Simulation summary

## magnesium zinc tungsten nitride (MgZn$_2$WN$_4$) (I$\bar{4}$2m)
PET-OMat-S (machine-learned potential) results
elastic constant C44: 78.02 GPa
Poisson's ratio (Hill average): 0.302
longitudinal speed of sound in a polycrystal: 5.740 km/s
transverse speed of sound in a polycrystal: 3.055 km/s
elastic Debye temperature: 434.8 K